Calculated properties

monoclinic Ga₂AlSb₃ (Cm, no. 8); r2SCAN meta-GGA; lattice constant a: 7.500 Å; lattice constant b: 13.00 Å; lattice constant c: 7.146 Å
RbNaS (P4/nmm), Pb substituting for Na, 1 in 8; DFT (PBEsol); calculated widest gap near the Fermi level: 1.798 eV; calculated gap between filled and empty levels: 0.000 eV
rhombohedral InAl₃BAs₅ (11-20) surface (R3m, no. 160), d_slab = 3.9 Å; TASK; electron affinity: 3.17 eV
baddeleyite-type TaNO, rhenium atom occupying a tantalum lattice site (Re_Ta), 1 of 8 replaced; HSE06 hybrid DFT; calculated widest gap near the Fermi level: 1.848 eV; calculated gap between filled and empty levels: 1.848 eV; net spin moment of the cell: 2 μB; largest spin moment on one atom: 1.634 μB [measured: undoped TaNO (P21/c): band gap 2.5 eV]
tetragonal YAlSn₂ (P4/mmm, no. 123), neutral native aluminum interstitial (Alᵢ), 32-site supercell; r2SCAN+D3(BJ)-ATM; density of states within about 0.4 eV of the Fermi level: 0.392 states/eV per atom
RbBC4N4 (I41/a), neutral C-on-B antisite, 40-atom cell, from the pure elements; DFT-LDA (remark: doubtful: it includes the strain energy of another functional's geometry); formation energy: 4.95 eV
Au5Cu (Cmmm), (010) surface, 12.2 Å film; HSE12s (remark: doubtful: it includes the strain energy of another functional's geometry); surface energy: 0.87 J/m2
monoclinic W₂S₃Te (P2/m, no. 10), 2D sheet, 3-layer slab; rVV10; hole mass (harmonic mean over directions): 0.700 m_e
BaSrPtSi, (11-20)-oriented film, roughly 11 angstroms thick, using the ordered phase's crystallographic axes, outermost barium atoms replaced by potassium; r2SCAN meta-GGA; density of states within about 0.2 eV of the Fermi level: 0.665 states/eV per atom
hexagonal ZrCu₃ (P6₃/mmc, no. 194); DFT (PBEsol); formation energy: -0.09 eV/atom
Nb2Pd9Bi (P4/mmm), W substituting for Nb, 1 in 4; DFT (PBEsol); density of states within about 0.4 eV of the Fermi level: 0.809 states/eV per atom
tetragonal HfZr₃NbN₅ (I4mm, no. 107), neutral missing hafnium atom (V_Hf), pure-element reservoirs, 50-atom supercell; vdW-DF2 (remark: doubtful: it includes the strain energy of another functional's geometry); formation energy: 0.61 eV
trigonal Mg₂Al₂S₂Se₃ (P-3m1, no. 164), 2D sheet, layer number N = 1; DFT-LDA; ionization potential: 4.86 eV
orthorhombic Sc₂HfPd₃Ge₃ (Amm2, no. 38); r2SCAN+SOC (remark: doubtful: it includes the strain energy of another functional's geometry); formation energy: -0.93 eV/atom
rhombohedral ScIn₂CrO₆ (R3, no. 146); WC; calculated band gap: 0.90 eV
tetragonal TiTe (P4/nmm, no. 129); HSE06+D3(BJ); density of states within about 0.2 eV of the Fermi level: 0.400 states/eV per atom; mean Fermi velocity: 2.896 10⁵ m/s
La3Sn4Bi (I4/mcm); r2SCAN meta-GGA; density of states within about 0.4 eV of the Fermi level: 0.532 states/eV per atom
Sc2C (P-3m1); DFT (PBEsol); density of states within about 0.4 eV of the Fermi level: 0.825 states/eV per atom
cubic Cs₂SeCl₆ (110) surface (Fm-3m, no. 225), d_slab = 3.6 Å; DFT (PBEsol); electron affinity: 3.62 eV
tetragonal YbFe₂Ge₂ (100) surface (I4/mmm, no. 139), d_slab = 7.7 Å; r2SCAN meta-GGA (remark: 4f moments left out); density of states within about 0.2 eV of the Fermi level: 0.450 states/eV per atom; spin polarisation near the Fermi level: 0.50 %; largest spin moment on one atom: 2.381 μB
orthorhombic W₇Ag (100) surface (Cmmm, no. 65), d_slab = 7.9 Å; HSE06 hybrid DFT (remark: doubtful: it includes the strain energy of another functional's geometry); surface energy: 3.63 J/m2
BeHg6Te7 (R3), neutral Te vacancy (site 1 of 3), 28-atom cell; DFT (PBEsol); calculated widest gap near the Fermi level: 0.465 eV; calculated gap between filled and empty levels: 0.465 eV
MgAu2Ga (P63/mmc), (10-10) surface, 11.4 Å film; r2SCAN meta-GGA; mean distance to the nearest neighbour: 2.638 Å; distance between the film's outermost nuclei: 9.887 Å; shortest distance between two atoms: 2.534 Å
hexagonal CaNb₆Sn₆ (P6/mmm, no. 191), cadmium atom occupying a tin lattice site (Cd_Sn) (site 1 of 3), 1 of 12 replaced; TM; density of states within about 0.4 eV of the Fermi level: 0.621 states/eV per atom